Task: estimate the r²SCAN result for YCu11Al in C2/m.
Answer: shortest Cu–Al distance 2.40 Å, shortest Cu–Cu bond length 2.40 Å and shortest Y–Cu distance 3.00 Å

Q: What does r²SCAN give for Zn₆Au₆Y in Immm?
A: The shortest Zn–Zn bond length is 2.60 Å, the shortest Au–Zn distance is 2.68 Å and the shortest Y–Au distance is 3.00 Å.

Q: What does r2SCAN+rVV10 give for BiPrCs₂S₄ in P2/m?
A: The shortest Bi–S distance is 2.86 Å, the shortest Pr–S distance is 2.88 Å and the shortest Cs–S distance is 3.46 Å.

Q: What does r2SCAN+rVV10 give for Ga₂K₃As₂ in Immm?
A: The shortest Ga–Ga bond length is 2.40 Å, the shortest Ga–As distance is 2.44 Å, the shortest K–As distance is 3.44 Å and the shortest K–Ga distance is 3.52 Å.

Q: What does r²SCAN give for ordered LaOI₀.₅Cl₀.₅ in P4mm?
A: The shortest La–O distance is 2.37 Å, the shortest La–Cl distance is 3.19 Å and the shortest La–I distance is 3.51 Å.

Task: estimate the r2SCAN+rVV10 result for MgK₃Rb₃Br₈ in R-3m.
Answer: shortest Mg–Br distance 2.73 Å, shortest K–Br distance 3.24 Å and shortest Rb–Br distance 3.36 Å

Task: estimate the r²SCAN result for Pt₅RhNi₆ in Immm.
Answer: shortest Ni–Pt distance 2.59 Å and shortest Ni–Rh distance 2.60 Å

Q: What does r2SCAN+U give for GaNiLa₂O₆ in C2/m?
A: The shortest Ni–O distance is 1.90 Å, the shortest Ga–O distance is 1.92 Å and the shortest La–O distance is 2.39 Å.